Formula  Symmetry  System  Functional  Remark  Result
monoclinic V4SeS3  Pm  -  vdW-DF-C09  doubtful: it includes the strain energy of another functional's geometry  VS–VSe mixing energy (Pnma endmembers as reference) 20.98 meV/atom
(100) tetragonal AuTlS2 surface  P4/mbm  14.8 Å thick layer  vdW-DF-cx  -  conduction band minimum below the vacuum level 5.00 eV
cubic Tl2ReCl6  Fm-3m  -  DFT-r2SCAN  not the ground state  length of lattice vector a 9.898 Å
TiMo2Se2Te4  P3m1  Bi substituting for Te (site 2 of 4), 1 in 16  DFT (LDA)  doubtful: the moment doesn't fit the electron count, so bands are partly filled on this k-mesh  total spin moment m_s of the cell 0.724 μB; largest local magnetic moment (spin contribution) 0.073 μB
(11-20) trigonal Co2NiCu3 surface  P3m1  4.9 Å thick layer  vdW-DF-cx  -  total magnetic moment per atom 0.67 μB/atom
CdGa2GeN4  I-42m  -  DFT-PBEsol  -  mean atomic volume 12.2 Å^3/atom
monoclinic Hf4Ti2Al3C3  C2/c  B on the C site (B_C) (site 2 of 2), 1 in every 6 substituted  r2SCAN-L  doubtful: it includes the strain energy of another functional's geometry  ΔE_sub 1.39 eV
triclinic Ca2AlGeP  P-1  In on the Al site (In_Al), 1 in every 6 substituted  DFT-r2SCAN  -  ΔE_sub 0.54 eV
(010) orthorhombic Y6PdCu5 surface  Cmmm  14.6 Å thick layer  DFT-HSE06  -  computed bandgap energy 0.00 eV
(110) TiO2-II surface  Pbcn  3.5 Å thick layer  DFT-HSE06  -  average nearest-neighbor distance 1.776 Å; film thickness (nucleus to nucleus) 2.451 Å; separation of the closest pair of atoms 1.721 Å
triclinic NiCu7Zn4  P-1  Pt on the Cu site (Pt_Cu) (next to 7 Cu, 2 Ni and 3 Zn), 1 in every 14 substituted  SevenNet-0 (machine-learned potential)  -  ΔE_sub -0.60 eV
Mg3VO4  P2/c  neutral Li interstitial, 32-atom cell  DFT-r2SCAN  doubtful  total spin moment m_s of the cell 0.133 μB; largest local magnetic moment (spin contribution) 2.449 μB